When Ni5Al3 (Cmmm) (0.2 at.% excess Al, with the a axis shorter than b) is calculated with RPBE + transition-state theory with r²SCAN vibrations (remark: the same calculation in r2SCAN missed its lab check on diffusion in compounds; a lower path may exist), the Arrhenius activation energy at 300 °C of the net-transport (not tracer) diffusivity of Al (along c) is 2.60 eV, the log10 of the net-transport (not tracer) diffusivity of Al in cm²/s at 100 °C (along c) is -35.9, the log10 of the net-transport (not tracer) diffusivity of Al in cm²/s at 300 °C (along c) is -24.3 and the log10 of the net-transport (not tracer) diffusivity of Al in cm²/s at 400 °C (along c) is -20.8.
When cubic LaAl2 (Fd-3m) (0.2 at.% excess La) is calculated with RPBE + transition-state theory with r²SCAN vibrations (remark: the same calculation in r2SCAN missed its lab check on diffusion in compounds; a lower path may exist), the Arrhenius activation energy at 300 °C of the net-transport (not tracer) diffusivity of Al is 1.50 eV, the log10 of the net-transport (not tracer) diffusivity of Al in cm²/s at 100 °C is -23.3, the log10 of the net-transport (not tracer) diffusivity of Al in cm²/s at 300 °C is -16.2 and the log10 of the net-transport (not tracer) diffusivity of Al in cm²/s at 400 °C is -14.2.
When cubic ruthenium monoaluminide (RuAl) (Pm-3m) (0.2 at.% excess Ru) is calculated with RPBE + transition-state theory with r²SCAN vibrations (remark: the same calculation in r2SCAN missed its lab check on diffusion in compounds; uses lower magnetic states in which it wasn't relaxed; a lower path may exist), the Arrhenius activation energy at 300 °C of the net-transport (not tracer) diffusivity of Al is 3.84 eV, the log10 of the net-transport (not tracer) diffusivity of Al in cm²/s at 100 °C is -56.6, the log10 of the net-transport (not tracer) diffusivity of Al in cm²/s at 300 °C is -38.6 and the log10 of the net-transport (not tracer) diffusivity of Al in cm²/s at 400 °C is -33.5.
When orthorhombic NiAl3 (Pnma) (0.2 at.% excess Al) is calculated with r²SCAN + transition-state theory with r²SCAN vibrations (remark: this method missed its lab check on diffusion in compounds; leaves out a mechanism that could be faster; a lower path may exist), the Arrhenius activation energy at 300 °C of the net-transport (not tracer) diffusivity of Al (along c) is 2.36 eV, the log10 of the net-transport (not tracer) diffusivity of Al in cm²/s at 100 °C (along c) is -31.8, the log10 of the net-transport (not tracer) diffusivity of Al in cm²/s at 300 °C (along c) is -20.7, the log10 of the net-transport (not tracer) diffusivity of Al in cm²/s at 400 °C (along c) is -17.6, the prefactor of the net-transport (not tracer) diffusivity of Al (along c) is 1 cm²/s and the activation volume of the net-transport (not tracer) diffusivity of Al (along c) is 0.86 atomic volumes.
We ran RPBE + transition-state theory with r²SCAN vibrations on Al3Lu (Pm-3m) (0.2 at.% excess Lu) (remark: the same calculation in r2SCAN missed its lab check on diffusion in compounds; a lower path may exist) and found that its Arrhenius activation energy at 300 °C of the net-transport (not tracer) diffusivity of Al is 1.40 eV, its log10 of the net-transport (not tracer) diffusivity of Al in cm²/s at 100 °C is -21.5, its log10 of the net-transport (not tracer) diffusivity of Al in cm²/s at 300 °C is -14.9 and its log10 of the net-transport (not tracer) diffusivity of Al in cm²/s at 400 °C is -13.1.
When monoclinic AlCu (C2/m) (0.2 at.% excess Al, cell with β = 125°) is calculated with PBEsol + transition-state theory with r²SCAN vibrations (remark: the same calculation in r2SCAN missed its lab check on diffusion in compounds; leaves out a mechanism that could be faster; a lower path may exist), the Arrhenius activation energy at 300 °C of the net-transport (not tracer) diffusivity of Al (along c) is 1.75 eV, the log10 of the net-transport (not tracer) diffusivity of Al in cm²/s at 100 °C (along c) is -24.5, the log10 of the net-transport (not tracer) diffusivity of Al in cm²/s at 300 °C (along c) is -16.9 and the log10 of the net-transport (not tracer) diffusivity of Al in cm²/s at 400 °C (along c) is -14.6.
When orthorhombic AlZr (Cmcm) (0.2 at.% excess Al) is calculated with RPBE + transition-state theory with r²SCAN vibrations (remark: the same calculation in r2SCAN missed its lab check on diffusion in compounds; a lower path may exist), the Arrhenius activation energy at 300 °C of the net-transport (not tracer) diffusivity of Al (along a) is 2.34 eV, the log10 of the net-transport (not tracer) diffusivity of Al in cm²/s at 100 °C (along a) is -34.0, the log10 of the net-transport (not tracer) diffusivity of Al in cm²/s at 300 °C (along a) is -23.0 and the log10 of the net-transport (not tracer) diffusivity of Al in cm²/s at 400 °C (along a) is -19.9.
We ran PBEsol + transition-state theory with r²SCAN vibrations on tetragonal AlRe2 (I4/mmm) (0.2 at.% excess Re) (remark: the same calculation in r2SCAN missed its lab check on diffusion in compounds; a lower path may exist) and found that its Arrhenius activation energy at 300 °C of the net-transport (not tracer) diffusivity of Al (in the basal plane) is 5.17 eV, its log10 of the net-transport (not tracer) diffusivity of Al in cm²/s at 100 °C (in the basal plane) is -72.5, its log10 of the net-transport (not tracer) diffusivity of Al in cm²/s at 300 °C (in the basal plane) is -48.1 and its log10 of the net-transport (not tracer) diffusivity of Al in cm²/s at 400 °C (in the basal plane) is -41.4.
We ran r²SCAN + transition-state theory with r²SCAN vibrations on Ni2Al3 (P-3m1) (0.2 at.% excess Al) (remark: this method missed its lab check on diffusion in compounds; leaves out a mechanism that could be faster; a lower path may exist) and found that its Arrhenius activation energy at 300 °C of the net-transport (not tracer) diffusivity of Al (along c) is 3.00 eV, its log10 of the net-transport (not tracer) diffusivity of Al in cm²/s at 100 °C (along c) is -45.4, its log10 of the net-transport (not tracer) diffusivity of Al in cm²/s at 300 °C (along c) is -31.2, its log10 of the net-transport (not tracer) diffusivity of Al in cm²/s at 400 °C (along c) is -27.3, its prefactor of the net-transport (not tracer) diffusivity of Al (along c) is 1e-05 cm²/s and its activation volume of the net-transport (not tracer) diffusivity of Al (along c) is 0.78 atomic volumes.
We ran PBEsol + transition-state theory with r²SCAN vibrations on cubic AlPt (P213) (0.2 at.% excess Al) (remark: the same calculation in r2SCAN missed its lab check on diffusion in compounds; a lower path may exist) and found that its Arrhenius activation energy at 300 °C of the net-transport (not tracer) diffusivity of Al is 2.78 eV, its log10 of the net-transport (not tracer) diffusivity of Al in cm²/s at 100 °C is -42.6, its log10 of the net-transport (not tracer) diffusivity of Al in cm²/s at 300 °C is -29.5 and its log10 of the net-transport (not tracer) diffusivity of Al in cm²/s at 400 °C is -25.9.
We ran RPBE + transition-state theory with r²SCAN vibrations on orthorhombic AlCu3 (Pmmn) (stoichiometric crystal, with the a axis shorter than b) (remark: the same calculation in r2SCAN missed its lab check on diffusion in compounds; leaves out a mechanism that could be faster; a lower path may exist) and found that its Arrhenius activation energy at 300 °C of the net-transport (not tracer) diffusivity of Al (along b) is 1.83 eV, its log10 of the net-transport (not tracer) diffusivity of Al in cm²/s at 100 °C (along b) is -26.2, its log10 of the net-transport (not tracer) diffusivity of Al in cm²/s at 300 °C (along b) is -17.6 and its log10 of the net-transport (not tracer) diffusivity of Al in cm²/s at 400 °C (along b) is -15.2.
When Al3V (I4/mmm) (0.2 at.% excess Al, D022 structure) is calculated with RPBE + transition-state theory with r²SCAN vibrations (remark: the same calculation in r2SCAN missed its lab check on diffusion in compounds; a lower path may exist), the Arrhenius activation energy at 300 °C of the net-transport (not tracer) diffusivity of Al (along c) is 3.10 eV, the log10 of the net-transport (not tracer) diffusivity of Al in cm²/s at 100 °C (along c) is -41.5, the log10 of the net-transport (not tracer) diffusivity of Al in cm²/s at 300 °C (along c) is -26.9 and the log10 of the net-transport (not tracer) diffusivity of Al in cm²/s at 400 °C (along c) is -22.8.
When cubic AlSc (Pm-3m) (stoichiometric crystal) is calculated with RPBE + transition-state theory with r²SCAN vibrations (remark: the same calculation in r2SCAN missed its lab check on diffusion in compounds; a lower path may exist), the Arrhenius activation energy at 300 °C of the net-transport (not tracer) diffusivity of Al is 2.55 eV, the log10 of the net-transport (not tracer) diffusivity of Al in cm²/s at 100 °C is -33.9, the log10 of the net-transport (not tracer) diffusivity of Al in cm²/s at 300 °C is -22.0 and the log10 of the net-transport (not tracer) diffusivity of Al in cm²/s at 400 °C is -18.6.
We ran r²SCAN + transition-state theory with r²SCAN vibrations on Ru2Al3 (I4/mmm) (0.2 at.% excess Al) (remark: this method missed its lab check on diffusion in compounds; uses lower magnetic states in which it wasn't relaxed; a lower path may exist) and found that its Arrhenius activation energy at 300 °C of the net-transport (not tracer) diffusivity of Al (in the basal plane) is 3.20 eV, its log10 of the net-transport (not tracer) diffusivity of Al in cm²/s at 100 °C (in the basal plane) is -49.1, its log10 of the net-transport (not tracer) diffusivity of Al in cm²/s at 300 °C (in the basal plane) is -34.1, its log10 of the net-transport (not tracer) diffusivity of Al in cm²/s at 400 °C (in the basal plane) is -29.8, its prefactor of the net-transport (not tracer) diffusivity of Al (in the basal plane) is 1e-06 cm²/s and its activation volume of the net-transport (not tracer) diffusivity of Al (in the basal plane) is 0.72 atomic volumes.
When tetragonal Al3Os2 (I4/mmm) (0.2 at.% excess Al) is calculated with PBEsol + transition-state theory with r²SCAN vibrations (remark: the same calculation in r2SCAN missed its lab check on diffusion in compounds; uses lower magnetic states in which it wasn't relaxed; a lower path may exist), the Arrhenius activation energy at 300 °C of the net-transport (not tracer) diffusivity of Al (in the basal plane) is 2.91 eV, the log10 of the net-transport (not tracer) diffusivity of Al in cm²/s at 100 °C (in the basal plane) is -45.7, the log10 of the net-transport (not tracer) diffusivity of Al in cm²/s at 300 °C (in the basal plane) is -32.1 and the log10 of the net-transport (not tracer) diffusivity of Al in cm²/s at 400 °C (in the basal plane) is -28.3.
When trigonal Al3Pt2 (P-3m1) (0.2 at.% excess Al) is calculated with PBEsol + transition-state theory with r²SCAN vibrations (remark: the same calculation in r2SCAN missed its lab check on diffusion in compounds; a lower path may exist), the Arrhenius activation energy at 300 °C of the net-transport (not tracer) diffusivity of Al (along c) is 1.14 eV, the log10 of the net-transport (not tracer) diffusivity of Al in cm²/s at 100 °C (along c) is -18.2, the log10 of the net-transport (not tracer) diffusivity of Al in cm²/s at 300 °C (along c) is -12.8 and the log10 of the net-transport (not tracer) diffusivity of Al in cm²/s at 400 °C (along c) is -11.3.
We ran PBEsol + transition-state theory with r²SCAN vibrations on tetragonal tantalum trialuminide (Al3Ta) (I4/mmm) (0.2 at.% excess Ta, D022 structure) (remark: the same calculation in r2SCAN missed its lab check on diffusion in compounds; a lower path may exist) and found that its Arrhenius activation energy at 300 °C of the net-transport (not tracer) diffusivity of Al (along c) is 2.53 eV, its log10 of the net-transport (not tracer) diffusivity of Al in cm²/s at 100 °C (along c) is -36.1, its log10 of the net-transport (not tracer) diffusivity of Al in cm²/s at 300 °C (along c) is -24.2 and its log10 of the net-transport (not tracer) diffusivity of Al in cm²/s at 400 °C (along c) is -20.8.
We ran PBEsol + transition-state theory with r²SCAN vibrations on trigonal Al3Cu2 (P-3m1) (0.2 at.% excess Cu) (remark: the same calculation in r2SCAN missed its lab check on diffusion in compounds; a lower path may exist) and found that its Arrhenius activation energy at 300 °C of the net-transport (not tracer) diffusivity of Al (in the basal plane) is 1.17 eV, its log10 of the net-transport (not tracer) diffusivity of Al in cm²/s at 100 °C (in the basal plane) is -17.5, its log10 of the net-transport (not tracer) diffusivity of Al in cm²/s at 300 °C (in the basal plane) is -12.2 and its log10 of the net-transport (not tracer) diffusivity of Al in cm²/s at 400 °C (in the basal plane) is -10.6.
When Al3Ti (I4/mmm) (0.2 at.% excess Ti, D022 structure) is calculated with RPBE + transition-state theory with r²SCAN vibrations (remark: the same calculation in r2SCAN missed its lab check on diffusion in compounds), the Arrhenius activation energy at 300 °C of the net-transport (not tracer) diffusivity of Al (in the basal plane) is 2.59 eV, the log10 of the net-transport (not tracer) diffusivity of Al in cm²/s at 100 °C (in the basal plane) is -36.6, the log10 of the net-transport (not tracer) diffusivity of Al in cm²/s at 300 °C (in the basal plane) is -24.4 and the log10 of the net-transport (not tracer) diffusivity of Al in cm²/s at 400 °C (in the basal plane) is -21.0.
When OsAl (Pm-3m) (stoichiometric crystal) is calculated with r²SCAN + transition-state theory with r²SCAN vibrations (remark: this method missed its lab check on diffusion in compounds; uses lower magnetic states in which it wasn't relaxed; a lower path may exist), the Arrhenius activation energy at 300 °C of the net-transport (not tracer) diffusivity of Al is 5.25 eV, the log10 of the net-transport (not tracer) diffusivity of Al in cm²/s at 100 °C is -69.4, the log10 of the net-transport (not tracer) diffusivity of Al in cm²/s at 300 °C is -44.6, the log10 of the net-transport (not tracer) diffusivity of Al in cm²/s at 400 °C is -37.7, the prefactor of the net-transport (not tracer) diffusivity of Al is 40 cm²/s and the activation volume of the net-transport (not tracer) diffusivity of Al is 1.35 atomic volumes.
When orthorhombic AlHf (Cmcm) (0.2 at.% excess Al) is calculated with RPBE + transition-state theory with r²SCAN vibrations (remark: the same calculation in r2SCAN missed its lab check on diffusion in compounds; a lower path may exist), the Arrhenius activation energy at 300 °C of the net-transport (not tracer) diffusivity of Al (along b) is 3.86 eV, the log10 of the net-transport (not tracer) diffusivity of Al in cm²/s at 100 °C (along b) is -53.2, the log10 of the net-transport (not tracer) diffusivity of Al in cm²/s at 300 °C (along b) is -35.0 and the log10 of the net-transport (not tracer) diffusivity of Al in cm²/s at 400 °C (along b) is -30.0.
We ran PBEsol + transition-state theory with r²SCAN vibrations on cubic rhodium aluminide (RhAl) (Pm-3m) (0.2 at.% excess Rh) (remark: the same calculation in r2SCAN missed its lab check on diffusion in compounds; a lower path may exist) and found that its Arrhenius activation energy at 300 °C of the net-transport (not tracer) diffusivity of Al is 2.11 eV, its log10 of the net-transport (not tracer) diffusivity of Al in cm²/s at 100 °C is -32.2, its log10 of the net-transport (not tracer) diffusivity of Al in cm²/s at 300 °C is -22.2 and its log10 of the net-transport (not tracer) diffusivity of Al in cm²/s at 400 °C is -19.5.
We ran RPBE + transition-state theory with r²SCAN vibrations on tetragonal copper dialuminide (CuAl2) (I4/mcm) (0.2 at.% excess Al) (remark: the same calculation in r2SCAN missed its lab check on diffusion in compounds; a lower path may exist) and found that its Arrhenius activation energy at 300 °C of the net-transport (not tracer) diffusivity of Al (in the basal plane) is 1.82 eV, its log10 of the net-transport (not tracer) diffusivity of Al in cm²/s at 100 °C (in the basal plane) is -24.7, its log10 of the net-transport (not tracer) diffusivity of Al in cm²/s at 300 °C (in the basal plane) is -16.2 and its log10 of the net-transport (not tracer) diffusivity of Al in cm²/s at 400 °C (in the basal plane) is -13.8.
When monoclinic AlAu (P21/m) (0.2 at.% excess Au, cell with β = 92°) is calculated with PBEsol + transition-state theory with r²SCAN vibrations (remark: the same calculation in r2SCAN missed its lab check on diffusion in compounds; a lower path may exist), the Arrhenius activation energy at 300 °C of the net-transport (not tracer) diffusivity of Al (across (100)) is 1.38 eV, the log10 of the net-transport (not tracer) diffusivity of Al in cm²/s at 100 °C (across (100)) is -20.9, the log10 of the net-transport (not tracer) diffusivity of Al in cm²/s at 300 °C (across (100)) is -14.4 and the log10 of the net-transport (not tracer) diffusivity of Al in cm²/s at 400 °C (across (100)) is -12.6.